DFT results

[r²SCAN+rVV10] BaNd2ZnO5(112) surface (I4/mcm, No. 140): surface energy per unit area = 1.3 J/m2
[DFT (r2SCAN)] Li2ZrTeO6 (R3), (2-1-13) surface: surface energy per unit area = 1.4 J/m2
[DFT (r2SCAN)] Zr6C2O(013) surface (Pnnm, No. 58): surface energy per unit area = 2.3 J/m2
[r²SCAN+rVV10] witherite (BaCO3) (Pnma), (201) surface: surface energy per unit area = 0.6 J/m2
[r²SCAN+rVV10] Na2SnBi(100) surface (P4/mmm, No. 123): surface energy per unit area = 0.3 J/m2
[DFT (r2SCAN)] Ag2HgGeSe2S2(110) surface (Pmn2_1, No. 31): surface energy per unit area = 0.2 J/m2
[DFT (r2SCAN)] β-Ge3N4(12-30) surface (P6_3/m, No. 176): surface energy per unit area = 2.0 J/m2
[DFT (r2SCAN)] Mo3B2(221) surface (P4/mbm, No. 127): surface energy per unit area = 3.1 J/m2
[DFT (LDA)] Bi3TeS6(100) surface (P2_1/m, No. 11): surface energy per unit area = 0.4 J/m2
[DFT (r2SCAN)] SmNbN2(110) surface (Pnma, No. 62): surface energy per unit area = 1.7 J/m2
[DFT (r2SCAN)] Ca3Mg7Pt4 (C2/m), (40-1) surface: surface energy per unit area = 0.9 J/m2
[r²SCAN+rVV10] Ni7PtSi8(20-1) surface (P-1, No. 2), no spin: surface energy per unit area = 2.1 J/m2
[DFT (r2SCAN)] ZnAl2Se4 (I-4), (100) surface: surface energy per unit area = 0.6 J/m2
[DFT (r2SCAN)] Mn3Al5 (I4/mmm), (114) surface: surface energy per unit area = 1.3 J/m2
[DFT (r2SCAN)] Nb2Be17(01-12) surface (R-3m, No. 166): surface energy per unit area = 2.8 J/m2
[DFT (r2SCAN)] SrGa4 (I4/mmm), (110) surface: surface energy per unit area = 0.8 J/m2
[DFT (r2SCAN)] Cd3(BO3)2(101) surface (P-1, No. 2): surface energy per unit area = 0.7 J/m2
[DFT (r2SCAN)] HfCo2Al5 (I4/mmm), (114) surface: surface energy per unit area = 1.9 J/m2
[r²SCAN+rVV10] rhombohedral In2O3(10-14) surface: surface energy per unit area = 1.7 J/m2
[DFT (r2SCAN)] ZrFeAl(100) surface (Amm2, No. 38): surface energy per unit area = 1.8 J/m2
[DFT (r2SCAN)] Pr2NdSi2(211) surface (P4/mbm, No. 127): surface energy per unit area = 1.1 J/m2
[DFT (r2SCAN)] inverse perovskite Ba3PbO(211) surface: surface energy per unit area = 0.6 J/m2
[DFT (r2SCAN)] Nb3O (R-3c), (11-23) surface: surface energy per unit area = 1.8 J/m2
[DFT (r2SCAN)] Sc6Cu2O(10-4) surface (P2_1/c, No. 14): surface energy per unit area = 1.6 J/m2
[DFT (r2SCAN)] Ti3Cu4Al2(201) surface (Cmcm, No. 63): surface energy per unit area = 2.1 J/m2
[DFT (r2SCAN)] Hf3V2Ge3(10-11) surface (P6_3/mcm, No. 193): surface energy per unit area = 2.1 J/m2
[DFT (r2SCAN)] CuAu-I ordered In0.5Ga0.5As(112) surface (P-4m2, No. 115): surface energy per unit area = 0.6 J/m2
[DFT (r2SCAN)] PtIn8(PF6)7F6 (P1), (010) surface: surface energy per unit area = 0.2 J/m2
[DFT (r2SCAN)] YNi4Zn8(100) surface (I4/mmm, No. 139), no spin: surface energy per unit area = 1.4 J/m2
[r²SCAN+rVV10] Th5Ge4Se (Immm), (010) surface: surface energy per unit area = 1.1 J/m2
[DFT (r2SCAN)] NbRh(110) surface (P2/m, No. 10): surface energy per unit area = 2.4 J/m2
[DFT (r2SCAN)] Ti3AsN (Cmcm), (131) surface: surface energy per unit area = 1.8 J/m2